## CuInZrS3 (P2_1/m)
DFT (r2SCAN) results
C11: 42.7 GPa
C12: 18.0 GPa
C13: 34.2 GPa
C22: 109 GPa
C23: 28.0 GPa
C33: 77.5 GPa

## W4O4(PO4)5 (Cc)
r2SCAN+U results
C44: 54.0 GPa
C55: 36.1 GPa
C66: 43.9 GPa
C15: -11.8 GPa
C25: 11.5 GPa
C35: 12.0 GPa

## barium carbonate (R3m)
DFT (r2SCAN) results
C11: 124 GPa
C12: 44.6 GPa
C13: 35.8 GPa
C33: 36.0 GPa
C44: 20.0 GPa
C14: -6.5 GPa

## BaSrGe (P4/nmm)
DFT (r2SCAN) results
C11: 49.7 GPa
C12: 3.3 GPa
C13: 19.8 GPa
C33: 53.6 GPa
C44: 7.6 GPa
C66: 17.5 GPa

## Rb2AgI3 (Pnma)
r2SCAN+rVV10 results
C44: 6.9 GPa
C55: 7.2 GPa
C66: 9.8 GPa

## Y4Si3 (I-43d)
DFT (r2SCAN) results
C11: 157 GPa
C12: 30.8 GPa
C44: 39.1 GPa

## Eu2OI2 (Ibam)
r2SCAN+rVV10 results
C44: 8.2 GPa
C55: 23.8 GPa
C66: 7.5 GPa

## CaZnF4 (Cmc2_1)
DFT (r2SCAN) results
C11: 165 GPa
C12: 51.8 GPa
C13: 64.2 GPa
C22: 92.4 GPa
C23: 52.2 GPa
C33: 104 GPa